Calculations on Mn4Cu3SrO12 (space group Im-3) with r2SCAN+U yield an arithmetic mean of the phonon frequencies of 376 cm-1, a Debye temperature from the mean phonon frequency of 722 K, a largest gap in the phonon spectrum of 24 cm-1, a zero-point energy of 70.0 meV atom⁻¹ and a specific heat cv at 298 K of 0.543 J g⁻¹ K⁻¹.
With r²SCAN, we obtain for Y2C3O9 (space group I2_13) an average vibrational frequency of the yttrium atoms of 179 cm-1, an average vibrational frequency of the carbon atoms of 1032 cm-1 and an average vibrational frequency of the oxygen atoms of 515 cm-1.
Calculations on La2O6Se (space group C2/c) with r²SCAN yield an average vibrational frequency of the lanthanum atoms of 136 cm-1, an average vibrational frequency of the selenium atoms of 340 cm-1 and an average vibrational frequency of the oxygen atoms of 412 cm-1.
Calculations on BaMnS2O8 (space group R-3) with r2SCAN+U yield an average vibrational frequency of the barium atoms of 89 cm-1, an average vibrational frequency of the manganese atoms of 179 cm-1, an average vibrational frequency of the sulfur atoms of 684 cm-1 and an average vibrational frequency of the oxygen atoms of 502 cm-1.
Calculations on MoN2 (space group P6_3/mmc) with r²SCAN yield an average vibrational frequency of the molybdenum atoms of 307 cm-1 and an average vibrational frequency of the nitrogen atoms of 668 cm-1.
Calculations on Y2C electride with r2SCAN+rVV10 yield an average vibrational frequency of the yttrium atoms of 153 cm-1 and an average vibrational frequency of the carbon atoms of 394 cm-1.
With r²SCAN, we obtain for alpha-quartz BeF2 an average vibrational frequency of the beryllium atoms of 711 cm-1 and an average vibrational frequency of the fluorine atoms of 340 cm-1.
With r²SCAN, we obtain for BaCu2O4 (space group I41/a) an average vibrational frequency of the barium atoms of 106 cm-1, an average vibrational frequency of the copper atoms of 271 cm-1 and an average vibrational frequency of the oxygen atoms of 430 cm-1.
Calculations on RuFeTiGe (space group F-43m) with r²SCAN yield an average vibrational frequency of the titanium atoms of 269 cm-1, an average vibrational frequency of the iron atoms of 232 cm-1, an average vibrational frequency of the ruthenium atoms of 205 cm-1 and an average vibrational frequency of the germanium atoms of 200 cm-1.
Calculations on Co(CH4N2S)2(SCN)2 (space group P-1) with r2SCAN+rVV10 yield an average vibrational frequency of the cobalt atoms of 153 cm-1, an average vibrational frequency of the carbon atoms of 831 cm-1, an average vibrational frequency of the nitrogen atoms of 633 cm-1, an average vibrational frequency of the hydrogen atoms of 1685 cm-1 and an average vibrational frequency of the sulfur atoms of 247 cm-1.
With r²SCAN, we obtain for SrMg2Al2N4 (space group Cm) an average vibrational frequency of the strontium atoms of 133 cm-1, an average vibrational frequency of the magnesium atoms of 357 cm-1, an average vibrational frequency of the aluminum atoms of 414 cm-1 and an average vibrational frequency of the nitrogen atoms of 520 cm-1.
With r2SCAN+U, we obtain for MoHfO4 (space group C2/m) an average vibrational frequency of the hafnium atoms of 151 cm-1, an average vibrational frequency of the molybdenum atoms of 245 cm-1 and an average vibrational frequency of the oxygen atoms of 445 cm-1.